First-principles data

r2SCAN gives TiGeO<sub>4</sub> (space group P2<sub>1</sub>, monoclinic) (2/2 superlattice) (remark: doubtful) a m<sub>h</sub>* (harmonic average over directions) of 2.980 m_0. r²SCAN+rVV10 predicts that ordered Mg<sub>0.5</sub>Zn<sub>0.5</sub>S (space group P3m1, trigonal) (2/2 superlattice) has a m<sub>h</sub>* (harmonic average over directions) of 0.593 m_0.